Computed values

## aqueous oxidation of the Si-Sb bond of SiF3-SbH2 (a cluster model of antimony-doped silicon) by HO2⁻, 3 additional explicit water molecules, 1 M etchant, stepwise oxidation
ωB97M-V/C-PCM//B3LYP-D4 results
remark: this method missed its lab check
Gibbs energy barrier at 25 °C (largest rise from the reactants or any minimum reached first): 23.7 kJ/mol
log10 of the Eyring rate per bond in s⁻¹ (25 °C, 1 mol/L of etchant): 8.6

## the aqueous cleavage of the Zr-O bond of ZrF3-OSi(OH)3 (a cluster model of a silicate of Zr) by HF with H3O⁺, 3 further explicit waters, etchant at 1 mol/L, its parts already together, a path on which the metal first binds the new group
LC-ωPBE-D3(BJ)/SMD//B3LYP-D4 results
remark: this method missed its lab check; the metal has fewer neighbors than in many solids, so may react far more easily than its film; the metal may hold too few waters; ωB97M-V's barriers on metals are below measured ones; forms with a further bridge, which can be much lower, were left out
Gibbs energy barrier at 25 °C (largest rise from the reactants or any minimum reached first): 35.7 kJ/mol
log10 of the Eyring rate per bond in s⁻¹ (25 °C, 1 mol/L of preassociated etchant): 6.5

## F⁻-mediated splitting of SiF3-OSi(OH)3 (SiO2 model cluster) at its Si–O bond under aqueous conditions, associative pathway, 4 additional explicit waters, etchant concentration 1 mol/L
r²SCAN-D4/SMD//B3LYP-D4 results
remark: this method missed its lab check
Gibbs energy barrier at 25 °C (largest rise from the reactants or any minimum reached first): 35.5 kJ/mol
log10 of the Eyring rate per bond in s⁻¹ (25 °C, 1 mol/L of etchant): 6.6

## aqueous-phase Si–N bond cleavage of Si(OSiH3)2(NH2)–NHSiH3 (silicon oxynitride cluster) by F⁻ in the presence of NH4⁺, 1 M pre-complexed etchant, +3 explicit H2O, associative route, alternative to the lowest route found
LC-ωPBE-D3(BJ)/SMD//B3LYP-D4 results
remark: this method missed its lab check; ωB97M-V's Si-N barriers are far below those from measured etch rates
Gibbs energy barrier at 25 °C (largest rise from the reactants or any minimum reached first): 48.7 kJ/mol

## cleavage of the B–N bond between B(NH2)2 and NHB(NH2)2 by OH⁻ (aq), cluster model of BN, associative pathway, 3 additional explicit waters, etchant concentration 1 mol/L
r²SCAN-D4/SMD//B3LYP-D4 results
remark: this method missed its lab check
Gibbs energy barrier at 25 °C (largest rise from the reactants or any minimum reached first): 92.4 kJ/mol
log10 of the Eyring rate per bond in s⁻¹ (25 °C, 1 mol/L of etchant): -3.4

## Si-O bond breaking in the Al silicate model anion SiF3-OAl(OH)3⁻ by HF in aqueous solution, associative pathway, 3 additional explicit waters, etchant concentration 1 mol/L
LC-ωPBE-D3(BJ)/SMD//B3LYP-D4 results
remark: this method missed its lab check; the metal has fewer neighbors than in many solids, so may react far more easily than its film; the metal may hold too few waters; forms with a further bridge, which can be much lower, were left out
Gibbs energy barrier at 25 °C (largest rise from the reactants or any minimum reached first): 35.6 kJ/mol
log10 of the Eyring rate per bond in s⁻¹ (25 °C, 1 mol/L of etchant): 6.6

## aqueous cleavage of the Ge-Si bond of Ge(OH)2-Si on an edge of a ten-atom cage cut from silicon and capped with H, as on a (100) face, with Si elsewhere (a cluster model of SiGe) by F⁻, associative pathway, 3 additional explicit waters, etchant concentration 1 mol/L
PBE0-D3(BJ)/SMD//B3LYP-D4 results
remark: this method missed its lab check; ωB97M-V's barriers for Ge and SiGe are far above those from measured etch rates
Gibbs energy barrier at 25 °C (largest rise from the reactants or any minimum reached first): 115.9 kJ/mol
log10 of the Eyring rate per bond in s⁻¹ (25 °C, 1 mol/L of etchant): -7.5

## aqueous-phase scission of the Si-C linkage by HF2⁻ in the Si(CH3)(OH)2-CH3 cluster representing an organosilicate low-κ dielectric, associative pathway, 3 additional explicit waters, etchant concentration 1 mol/L
ωB97M-V/SMD//B3LYP-D4 results
remark: this method missed its lab check
Gibbs energy barrier at 25 °C (largest rise from the reactants or any minimum reached first): 151.8 kJ/mol
log10 of the Eyring rate per bond in s⁻¹ (25 °C, 1 mol/L of etchant): -13.8
log10 of the second-order Eyring rate constant per bond in L mol⁻¹ s⁻¹ (25 °C, dilute limit): -13.8

## Si–N bond cleavage in the silicon nitride cluster model Si(NHSiH3)(NH2)2-NHSiH3 by F⁻ with NH4⁺ in aqueous solution, 3 additional explicit water molecules, 1 M preassociated etchant, associative pathway
LC-ωPBE-D3(BJ)/SMD//B3LYP-D4 results
remark: this method missed its lab check; probably overstates the barrier, as another protonated group would leave first; ωB97M-V's Si-N barriers are far below those from measured etch rates
Gibbs energy barrier at 25 °C (largest rise from the reactants or any minimum reached first, even off the path): 50.6 kJ/mol
log10 of the Eyring rate per bond in s⁻¹ (25 °C, 1 mol/L of preassociated etchant): 3.9

## the aqueous cleavage of the Ta-O bond of TaO(OH)2-OTaO(OH)2 (a cluster model of Ta2O5) by water, 1 further explicit water, in pure water, hydrolysis
LC-ωPBE-D3(BJ)/SMD//B3LYP-D4 results
remark: this method missed its lab check; rough, as its top isn't a saddle; the metal has fewer neighbors than in many solids, so may react far more easily than its film; the metal may hold too few waters; ωB97M-V's barriers on metals are below measured ones; forms with a further bridge, which can be much lower, were left out
Gibbs energy barrier at 25 °C (largest rise from the reactants or any minimum reached first): 58.0 kJ/mol
log10 of the Eyring rate per bond in s⁻¹ (25 °C, in pure water): 2.6

## the aqueous cleavage of the Ge-Si bond of Ge(SiH3)3-SiH3 (a cluster model of SiGe) by NH2O⁻, 3 further explicit waters, etchant at 1 mol/L, an alternative to the lowest path found, direct path with no adduct
ωB97M-V/C-PCM//B3LYP-D4 results
remark: this method missed its lab check; ωB97M-V's barriers for Ge and SiGe are far above those from measured etch rates
Gibbs energy barrier at 25 °C (largest rise from the reactants or any minimum reached first): 151.5 kJ/mol

## aqueous Si–N bond cleavage in Si(NH2)2F-N(SiH3)2 (Si3N4 cluster model) by H2O with the assistance of H3PO4, associative pathway, 3 additional explicit waters, etchant concentration 1 mol/L
r²SCAN-D4/SMD//B3LYP-D4 results
remark: this method missed its lab check; probably overstates the barrier, as another protonated group would leave first; counts from a minimum that may not be reached; ωB97M-V's Si-N barriers are far below those from measured etch rates
Gibbs energy barrier at 25 °C (largest rise from the reactants or any minimum reached first, even off the path): 34.8 kJ/mol
log10 of the Eyring rate per bond in s⁻¹ (25 °C, 1 mol/L of etchant): 6.7

## the aqueous cleavage of the Si-P bond of SiH2(OH)-PH2 (a cluster model of phosphorus-doped silicon) by F⁻ with NH4⁺, 3 further explicit waters, etchant at 1 mol/L, its parts already together, an alternative to the lowest path found, associative path
ωB97M-V/SMD//B3LYP-D4 results
remark: this method missed its lab check
Gibbs energy barrier at 25 °C (largest rise from the reactants or any minimum reached first): 47.7 kJ/mol

## the aqueous cleavage of the Si-O bond of Si(C2H5)(CH3)2-OSiH3 (a cluster model of a silylated oxide or low-k film) by F⁻, 3 further explicit waters, etchant at 1 mol/L, an alternative to the lowest path found, direct path with no adduct
LC-ωPBE-D3(BJ)/SMD//B3LYP-D4 results
remark: this method missed its lab check
Gibbs energy barrier at 25 °C (largest rise from the reactants or any minimum reached first): 102.9 kJ/mol

## the aqueous cleavage of the Si-H bond of Si(SiH3)2(OH)-H (a cluster model of silicon) by NH2O⁻, 3 further explicit waters, etchant at 1 mol/L, associative path
ωB97M-V/SMD//B3LYP-D4 results
remark: this method missed its lab check
Gibbs energy barrier at 25 °C (largest rise from the reactants or any minimum reached first): 53.9 kJ/mol
log10 of the Eyring rate per bond in s⁻¹ (25 °C, 1 mol/L of etchant): 3.3
log10 of the second-order Eyring rate constant per bond in L mol⁻¹ s⁻¹ (25 °C, dilute limit): 6.8

## aqueous cleavage of the Ge-Ge bond of Ge(OH)-Ge at a corner of a ten-atom cage cut from germanium and capped with H, as on a (111) face (a cluster model of germanium) by water, in neat water with 3 additional explicit waters, associative route
ωB97M-V/SMD//B3LYP-D4 results
remark: this method missed its lab check; ωB97M-V's barriers for Ge and SiGe are far above those from measured etch rates
Gibbs energy barrier at 25 °C (largest rise from the reactants or any minimum reached first): 139.5 kJ/mol
log10 of the Eyring rate per bond in s⁻¹ (25 °C, in pure water): -11.6